First-principles data

wz-Al0.67Sc0.33N with a cation-site Ga concentration of 8.33% ((0001) film with ε_xx = ε_yy = -3% in the film plane, one Al28Sc16Ga4N48 SQS supercell, all dipoles reversed together via the layered hexagonal structure) was studied in r2SCAN+rVV10 (remark: not checked against measurements), where its switching barrier equals 479.5 meV per formula unit and its energy of the reversed state relative to the start, with the dopants left in place equals 1.4 meV per formula unit. Within PBEsol at r2SCAN's lattice, Ge on Si's site next to interstitial O in α-quartz SiO2 (space group P3221) (charge -1, C1 symmetry) is found to have a bond length O-Si (at the defect) of 1.802 Å. Al0.67Sc0.33N in the NaCl (B1) structure with 12.5% silicon on the metal sites and compensating metal vacancies on 4.17% of them (fully relaxed Al24Sc16Si6N48 supercell, one special quasi-random structure) was studied in r2SCAN+rVV10, where its effective coordination number of N equals 5.3 and its mean bond length of N equals 2.060 Å. Within transition-state theory on r2SCAN-D4//PBE0-D3(BJ), the gas-phase reaction Si(nBu)Cl3 → SiHCl3 + C4H8 (C4H8: 1-butene) (remark: not checked against measurements) is found to have a log10 of the high-pressure rate constant in s⁻¹ (200 °C) of -20.2, a log10 of the high-pressure rate constant in s⁻¹ (300 °C) of -14.4 and a log10 of the high-pressure rate constant in s⁻¹ (400 °C) of -10.2. Within B2GP-PLYP-D3(BJ)//ωB97X-D3(BJ), gaseous Ru(MeCp) (name: (methylcyclopentadienyl)ruthenium) is found to have a vertical ionization energy of 5.47 eV. The reaction Si-C + H2O → Si-OH + H-C of one molecule with one Si-C bond in H-free amorphous silicon oxycarbide with 9 at.% C (Si42C10O64 model) (at a representative 1.89 Å Si–C bond, with the attacked Si coordinated by 2 O and 2 C, and the leaving C by 4 Si at 84°, 103° and 112° to that bond) was studied in PBE0-D3(BJ) on r2SCAN+rVV10 geometries (remark: barely checked against measurements; the glass is a bond-switching model; probably about 0.2 eV too low, to judge by coupled cluster on molecules), where its transition-state energy (relative to the free gas and the empty glass) equals 2.50 eV and its activation barrier (from the molecule's lowest state beside the bond) equals 2.37 eV. a single gas-phase pair of neutral Si and Ar atoms (collision: head-on, energy: CM frame, electronic state: lowest found) was studied in scalar-relativistic CCSD(T) (remark: not checked against measurements), where its distance of closest approach (at 1 eV) equals 2.129 Å, its distance of closest approach (at 3 eV) equals 1.825 Å, its distance of closest approach (at 10 eV) equals 1.509 Å, its distance of closest approach (at 30 eV) equals 1.240 Å, its distance of closest approach (at 100 eV) equals 0.942 Å and its distance of closest approach (at 300 eV) equals 0.651 Å. an isolated Mo adatom on Mo(110) with 0.25 ML of Ta substituted into the surface layer was studied in DFT (PBEsol) (remark: the same calculation in r2SCAN+rVV10 missed its lab check on metal adatoms; the added element's arrangement is assumed), where its adsorption energy from the free atom (negative if bound) equals -5.908 eV. Within DD-RSH-CAM, the C interstitial in sphalerite zinc telluride (remark: a lower state may be missing; spin-orbit coupling matters here, and is left out; a charge may not be stable; this method missed its lab check) is found to have a transition level above valence band (+2/+1) of 0.03 eV and a transition level below conduction band (+2/+1) of 2.77 eV. CH3C(O)2CHC(CH2)O/Ru(10-11) was studied in rev-vdW-DF2, where its shortest bond from adsorbate C to surface Ru equals 2.16 Å, its shortest bond from adsorbate O to surface Ru equals 2.02 Å, its longest C-C bond length within the adsorbate equals 1.53 Å and its longest C-O bond length within the adsorbate equals 1.45 Å. Within ωB97X-D3(BJ), gaseous SnCl3(OiPr) (name: trichloro(isopropoxo)tin) is found to have a zero-point energy of 2.794 eV. Within r2SCAN + one-dimensional multiphonon theory with HSE06 coupling, the N interstitial in 4H-silicon carbide (total spin moment of 1 μB in the 0 charge state and 0 μB in the -1 charge state, with a metastable structure in the -1 charge state) (remark: such values missed their lab check badly, and real capture can be far faster) is found to have a direct multiphonon capture cross-section at 300 K (electron capture at charge 0) of 1.8e-14 cm². Within r2SCAN + T-matrix and Boltzmann transport, Pb replacing Ga in hexagonal gallium nitride (+1 charge state, 1 × 10²⁰ defects per cm³, excluding scattering by free carriers, isotropic average) (remark: this method missed its lab check on dopants that give free carriers; the defect's scattering is probably a little low) is found to have a reduction of the lattice thermal conductivity at 300 K of 59 % and an added thermal resistivity at 300 K of 6.0 m K/kW. Within B3LYP-D4/C-PCM with 12 explicit outer waters, the aqueous [Sn(NH3)2(OH)(H2O)]⁺ ion (seesaw-shaped, spin multiplicity 1) is found to have a mean bond length from Sn to ammonia of 2.354 Å, a mean bond length from Sn to hydroxide of 2.106 Å, a mean bond length from Sn to water of 2.811 Å, a number of hydrogen bonds donated to the outer waters of 4 and a number of hydrogen bonds accepted from the outer waters of 3. A Ga atom (bonded to 4 O at 1.80 to 1.89 Å) (the highest in coupling of 4 such) in amorphous phase of In-Ga-Zn-O with 1:3:2 cation stoichiometry (undefected host, quenched structure no. 4) was studied in HSE06 on r2SCAN geometries (remark: such values missed their lab check; a learned potential made the glass), where its quadrupole coupling C_Q of ⁷¹Ga equals -12.8 MHz. Within scalar-relativistic CCSD(T), an isolated pair of neutral Rh and Ag atoms (lowest electronic state found, relative to the separate atoms) (remark: not checked against measurements; less sure, as one determinant describes the pair poorly) is found to have an interaction energy (0.45 Å apart) of 4102.8 eV. a free-standing (011) film of 8 cation layers cut from monoclinic (P21/c) HfO2 (at -1.5% biaxial strain, bare) was studied in r2SCAN+rVV10 (remark: not checked against measurements), where its mean bond length of O bound to 2 cations (at the surface) equals 2.00 Å, its mean Bader charge of O bound to 2 cations (at the surface) equals -1.25 e, its mean bond length of O bound to 3 cations (at the surface) equals 2.10 Å and its mean Bader charge of O bound to 3 cations (at the surface) equals -1.32 e. The reaction Si-H* + SiMe3Cl → Si-SiMe3* + HCl (ligand exchange on a hydrogen-ended surface) on dimerized Si(100)-(2×1), θ(H) = 1 ML, one H on every dimer atom (1.18 nm² surface cell) was studied in RPBE//r2SCAN+rVV10 (remark: not checked against measurements), where its adsorption energy before reaction (negative if bound) equals 0.29 eV, its reaction energy (from the separated reactants to the separated products) equals 1.19 eV, its reaction energy (from the separated reactants to the adsorbed products, before desorption) equals 1.76 eV and its desorption energy of the gaseous product equals -0.57 eV. Within HSE06 on r2SCAN+rVV10 geometries, V,N-codoped polar orthorhombic Hf0.5Zr0.5O2 (Pca2₁) with V on 12.5% of cation sites and N on 6.25% of anion sites (zero stress, single Hf14Zr14V4O60N4 SQS, lowest-energy unconstrained switching path found, 32 f.u. reversed) is found to have a calculated band gap (at the transition state) of 3.41 eV. gaseous Mo(dmae) (name: (2-dimethylaminoethoxo)molybdenum) was studied in binary-encounter-Bethe (BEB) theory on Hartree-Fock orbitals with an ωB97M-V threshold (remark: not checked against measurements; Hartree-Fock's electronic state may differ from DFT's), where its peak total electron-impact ionization cross section equals 19.2 Å² and its electron energy at the peak of the ionization cross section equals 75 eV. Within r2SCAN + Landauer transport, the Σ51 (551)[1-10] symmetric tilt grain boundary in fluorite NiSi2 (remark: this method missed its lab check on pure metals' clean boundaries; may not be converged) is found to have a specific resistance of 1.89 fΩ m², a mean electron reflection probability of 50.9 % and a Landauer conductance per area of 0.2688 ×10¹⁵ S/m². substoichiometric polar Pca2_1 HfO2 with uncompensated oxygen vacancies occupying 3.12% of the O sublattice (monodomain (001) epilayer, biaxial strain ε_∥ = +2%, Hf32O62 cell, longest lattice axis as 1, direction of P from the fluorite parent as 3) was studied in DFT (PBEsol) (remark: not checked against measurements), where its elastic constant C44 equals 86 GPa, its elastic constant C55 equals 77 GPa and its elastic constant C66 equals 113 GPa. Within B3LYP-D4/C-PCM, the intermediate in the aqueous cleavage of the Si-O bond of SiH(OH)2-OSiH3 (a cluster model of hydrogen silsesquioxane) by HF2⁻ (3 further explicit waters, etchant at 1 mol/L, associative path; at this point: adduct) is found to have a Si-O distance (bond to the leaving group) of 1.771 Å, a Si-F distance (new bond) of 1.760 Å and an angle between the new bond and the bond to the leaving group of 180 degrees. Sn replacing Zn in zincite (zinc oxide) (charge +1, spin 1/2, about C3v symmetry, nucleus: Sn with 4 O at 2.01 to 2.02 Å, part of the defect and with the most spin) was studied in HSE06 hybrid DFT (remark: probably depends on the cell's size; the isotropic part lacks core polarization), where its principal ¹¹⁹Sn hyperfine value (smallest in size) equals -8637 MHz, its principal ¹¹⁹Sn hyperfine value (middle in size) equals -8637 MHz and its principal ¹¹⁹Sn hyperfine value (largest in size) equals -8640 MHz. SiGe (space group F-43m) doped with 7.3×10²⁰ cm⁻³ In occupying 3.12% of the Si sublattice (ordered alloy, neutral dopants in a periodic supercell, undoped r2SCAN lattice parameters, without SOC) was studied in HSE06 on r2SCAN geometries (remark: not checked against measurements), where its shift of the valence band edge on doping (aligned at the host's cores) equals 0.189 eV, its spectral weight kept by the valence band edge equals 89 %, its share of the valence band edge on In equals 5.4 %, its shift of the conduction band edge on doping (aligned at the host's cores) equals 0.047 eV, its spectral weight kept by the conduction band edge equals 98 % and its share of the conduction band edge on In equals 1.1 %. Within r2SCAN+rVV10, Si substituting for Al at the coincidence interface of Al3Sc(111) with two sheets of graphene (area per solute 0.87 nm², commensurate at 3:16 surface cells, twist angle of 30°, in-plane strains of 1.8% and 1.8% in the graphene) (remark: the same calculation in r2SCAN missed its lab check; an idealized interface, with no sites tried inside the graphene) is found to have a Rice-Wang change in the work of separation per solute atom (negative if embrittling) (solute on the Al3Sc fracture surface) of 0.02 eV and a change in the work of separation per area (solute on the Al3Sc fracture surface) of 0.00 J/m². the gas-phase reaction Mo(MeCp)(CO)2(NO) + SiH(NH2)3 → MoH(CO)2(NO) + Si(NH2)3(cyclo[C(CH3)CHCHCHCH]) (second reactant: a molecular model of a hydride on nitride; surface modeled: silicon nitride) was studied in transition-state theory with Eckart tunneling on r2SCAN-D4//ωB97X-D3(BJ) (remark: not checked against measurements; in ωB97M-V at 300 °C it's limited by the products' separation, so only an upper bound; another of the model's groups binds in the highest saddle, which may lie too low), where its log10 of the rate constant in cm³ molecule⁻¹ s⁻¹ (100 °C, high-pressure limit) equals -50.8, its log10 of the rate constant in cm³ molecule⁻¹ s⁻¹ (200 °C, high-pressure limit) equals -41.7, its log10 of the rate constant in cm³ molecule⁻¹ s⁻¹ (300 °C, high-pressure limit) equals -35.7 and its log10 of the rate constant in cm³ molecule⁻¹ s⁻¹ (400 °C, high-pressure limit) equals -31.5. Within DD-PBE0 on HSE06 geometries, the N interstitial in ordered Hf0.5Zr0.5O2 (space group Pc) (polar orthorhombic phase, Hf and Zr in alternate (001) planes, charge +2, spin 1/2, about C1 symmetry, nucleus: Zr with 6 O at 2.06 to 2.25 Å and 1 N at 2.16 Å, 2.16 Å from the atom with the most spin) (remark: the isotropic part is numerically unsure by about 3 MHz; the isotropic part lacks core polarization) is found to have an isotropic ⁹¹Zr hyperfine coupling a of 5.08 MHz. N on O's site next to interstitial H in alpha-Al2O3 (space group R-3c) (charge +1, spin 1/2, about C1 symmetry, nucleus: H with 1 N at 1.03 Å, part of the defect, 1.03 Å from the atom with the most spin) was studied in DD-PBE0 on HSE06 geometries, where its isotropic ¹H hyperfine coupling a equals -45.7 MHz, its axial ¹H hyperfine coupling b (A∥ = a + 2b) equals 25.0 MHz and its net spin on the atom (in its Voronoi cell) equals 0.034 electrons. Within r2SCAN with a full core hole, an O atom (neighbours Ga at 1.88 Å (which has 4 O), Ga at 1.89 Å (3 O), Ga at 1.92 Å (4 O); 3.01 Å from the defect) at an O vacancy (charge 0; the missing O was bonded to 1 In and 2 Ga; nearest metals Ga at 1.7 Å, In at 1.9 Å, Ga at 2.4 Å, In at 3.3 Å and Ga at 3.4 Å) in a-InGaZnO4 (cooling rate 3 K/ps) (remark: such values missed their lab check; a learned potential made the glass) is found to have a shift of the onset of the O K-edge absorption (relative to the same atom without the defect) of -0.36 eV and a shift of the centroid of the O K-edge absorption (relative to the same atom without the defect) of 0.39 eV. V_O in amorphous In-Ga-Zn-O (In:Ga:Zn = 2:1:1 at. ratio) (number of atoms: 171, sample index: 7) was studied in HISS + transition-state theory with r2SCAN prefactors (remark: a learned potential made the glass; not checked against measurements; the highest saddle's energy is only estimated; corrected for the glass's own relaxation), where its log10 of the defect's diffusivity in cm²/s (charge +2, at 100 °C) equals -19.7, its log10 of the defect's diffusivity in cm²/s (charge +2, at 200 °C) equals -15.8, its log10 of the defect's diffusivity in cm²/s (charge +2, at 300 °C) equals -13.3 and its log10 of the defect's diffusivity in cm²/s (charge +2, at 400 °C) equals -11.6. The (100) surface of PdAl (space group P213) (outer planes as cut: AlPd/AlPd/Pd/Al at depths of 0.0/1.0/2.4/2.5 Å) was studied in optB88-vdW//rev-vdW-DF2 (remark: not checked against measurements), where its surface energy equals 1.46 J/m2.